Computed values

| compound | space group | theory | remark | enthalpy of formation [eV atom⁻¹] |
|---|---|---|---|---|
| Fe4PtPd | F-43m, cubic | r2SCAN+rVV10 | - | -0.11 |
| ZrPdPtTl | F-43m, cubic | SevenNet-0 (machine-learned potential) | - | -0.55 |
| CsRbLi2SiO4 | P-1, triclinic | MACE-MPA-0+D3(BJ) (machine-learned potential) | - | -2.40 |
| C5FeSe5 | C2/c, monoclinic | MS-PBEl | doubtful: it includes the strain energy of another functional's geometry | 1.00 |
| LiPdAu3C6N6 | P312, trigonal | r2SCAN | - | 0.29 |
| TiNb2Ir4Al | R-3m, rhombohedral | MS2 | doubtful: it includes the strain energy of another functional's geometry | -0.54 |
| Ga4NP2As | P3m1 | MACE-MPA-0 (machine-learned potential) | - | -0.24 |
| CsRbPtH4 | I-4m2, tetragonal | HSE06 | - | -0.47 |
| SnHg2Zn3Se6 | C2, monoclinic | TM | doubtful: it includes the strain energy of another functional's geometry | -0.32 |
| Ag4In3Sn2Sb | P3m1, trigonal | PBEsol | - | 0.01 |
| Mg2SnSiN4 | I-4, tetragonal | r2SCAN | - | -0.89 |
| Sn5SiC4 | R3m, rhombohedral | rev-vdW-DF2 | - | 0.63 |